DFT results

According to GGA-PBE, the Nb3HfN4 (100) surface in Imm2, No. 44 (6.0 Å slab) has a mean distance to the nearest neighbour of 2.085 Å, a distance between the film's outermost nuclei of 4.592 Å and a shortest distance between two atoms of 2.000 Å.

At the SevenNet-0 (machine-learned potential) level, SnCd3MgSiO8 in R3m, No. 160 shows a shear modulus (Hill average) of 34.03 GPa, a Young's modulus (Hill average) of 93.81 GPa, a highest zone-centre vibration of the computed cell of 739.4 cm⁻¹ and an energy of mixing from Mg4SnSiO8 and Cd4SnSiO8 in the F-43m structure of 21.23 meV/atom.

According to r²SCAN, a neutral Si vacancy (VSi) (10-fold site) in Ta2HfSi6 in C222, No. 21 (36 atoms/cell) has a mean outward shift of the defect site's first shell of neighbours of -0.014 Å and a largest shift of a host atom of 0.163 Å.

According to GGA-PBEsol, the Mo2W2Nb (010) surface in Fmm2, No. 42 (6.7 Å slab) has a mean distance to the nearest neighbour of 2.685 Å, a distance between the film's outermost nuclei of 4.648 Å and a shortest distance between two atoms of 2.658 Å.

At the r²SCAN level, neutral Zr on the Hf site (ZrHf) in Zr4Hf in P-6m2, No. 187 (40-atom supercell, Hf-rich conditions) shows a formation energy of 0.01 eV.

According to LDA, the (110) surface plane of HZO (HfZrO4) in I4_1/a, No. 88 (5.4 Å slab) has an electron affinity of 2.93 eV.

At the RPBE level, the (100) surface of Nb2CN in C2/m (20.0 Å film) shows a work function of 3.12 eV.

At the HSE03 level, Pb substituting for Al (site 2 of 5) in Al5P2As3 in R3m (1 in 20) (remark: doubtful) shows a net spin moment of the cell of 0.246 μB and a largest spin moment on one atom of 0.005 μB.

At the LDA level, the Al2InNP2 (11-20) surface in P3m1, No. 156 (3.7 Å slab) shows an electron affinity of 3.82 eV.

At the GGA-PBEsol level, the NaSb (001) surface in P2_1/c, No. 14 (16.4 Å slab) shows an electron affinity of 2.74 eV.

According to GGA-PBEsol, the Zn2CdMgS4 (010) surface in Cm, No. 8 (5.9 Å slab) has a surface energy of 0.49 J/m².

According to GGA-PBE, the (101) surface plane of manganese disilicide (MnSi2) in I4/mcm, No. 140 (3.6 Å slab) (remark: doubtful) has a mean distance to the nearest neighbour of 2.276 Å, a distance between the film's outermost nuclei of 2.281 Å and a shortest distance between two atoms of 2.117 Å.

At the GGA-PBEsol level, Bi2K in Fd-3m, No. 227 (remark: doubtful: the k-mesh, or the interpolation on it, may be too coarse) shows a density of states within about 0.4 eV of the Fermi level of 0.327 states/eV per atom.

According to GGA-PBEsol, Pb-site Sb (SbPb) in PbGe3 in P6_3mc, No. 186 (1/8 substitution) has a lattice constant a of 4.215 Å, a lattice constant c of 13.99 Å, a mean distance from the doped site to its 4 nearest neighbours of 2.668 Å and a change in volume per atom of -0.165 %.

At the revPBE level, InTi3O6 in R3, No. 146 shows a magnetic moment of 0.30 μB per atom.

According to GGA-PBE, the Cr2WSi6 (001) surface in C222, No. 21 (6.4 Å slab) (remark: doubtful) has a work function of 4.35 eV.

At the r²SCAN level, neutral Si on the Hf site (SiHf) in HfSiC2 in R3m, No. 160 (28 atoms/cell) shows a mean outward shift of the defect site's first shell of neighbours of -0.181 Å and a largest shift of a host atom of 0.218 Å.

At the GGA-PBE level, the Al2NiCo (001) surface in Cmcm, No. 63 (8.2 Å slab) shows a density of states within about 0.2 eV of the Fermi level of 0.579 states/eV per atom and a largest spin moment on one atom of 0.002 μB.

According to r2SCAN+rVV10, a neutral O vacancy (VO) (site 16 of 16) in Mo4SrBa3O16 in P1, No. 1 (24-site supercell, all Δμ = 0 relative to the elemental phases) has a formation energy of 5.40 eV.

At the GGA-PBE level, Ni7Pt in C2/m, No. 12 shows a density of states within about 0.4 eV of the Fermi level of 1.507 states/eV per atom, a spin polarisation near the Fermi level of -66.28 % and a largest spin moment on one atom of 0.710 μB.

At the r²SCAN level, a neutral Cu interstitial in Cd3SeTe2 in C2 (24-atom cell, from the pure elements) shows a formation energy of 1.46 eV.

At the GGA-PBEsol level, the CaF2-type nickel disilicide (111) surface (15.6 Å slab) shows a surface energy of 1.21 J/m².

According to PET-OMat-S+D3(BJ) (machine-learned potential), GaInScN3 in P3m1, No. 156 (remark: without LO-TO splitting) has a highest zone-center phonon of 615 cm⁻¹.

According to GGA-PBE, the (001) surface plane of tin(IV) sulfide (SnS2) in Fd-3m, No. 227 (5.2 Å slab) has a theoretical band gap of 1.27 eV. When bulk SnS2 (P-3m1) is measured, the band gap is 2.28 eV (single crystal, 300 K, indirect, XPS and IPES).

At the PET-MAD-S 1.6 (machine-learned potential) level, FeSi-type GaPt shows a volume of 14.9 Å³ per atom.

According to GGA-PBEsol, the (010) surface plane of tantalum(V) oxide (Ta2O5) in Cmmm, No. 65 (19.5 Å slab) has an ionization energy of 5.64 eV.

According to GGA-PBEsol, the GaZnNi2 (110) surface in P4/mmm, No. 123 (4.0 Å slab) has a work function of 4.72 eV.

According to LDA, the wurtzite gallium(III) arsenide (10-10) surface (10.5 Å slab) (remark: doubtful: it includes the strain energy of another functional's geometry) has a surface energy of 0.70 J/m². Experimentally, GaAs (zinc-blende, F-43m) has a surface energy of 0.86 J/m² ((110) face).

According to GGA-PBE, a neutral B vacancy in RbBe2BO3F2 in R32 (36-atom cell, from the pure elements) has a formation energy of 11.38 eV.

At the HSE06@PBE level, a 2D sheet of Mo3WO12 in Cm, No. 8 (2L) shows a theoretical band gap of 2.75 eV.

According to GGA-PBEsol, the alpha-magnesium hydride (001) surface (18.0 Å slab) has a surface energy of 0.79 J/m².

According to r²SCAN, the Cu3Ni2 (110) surface in I4/mmm, No. 139 (5.3 Å slab) (remark: doubtful: it includes the strain energy of another functional's geometry) has a surface energy of 2.07 J/m².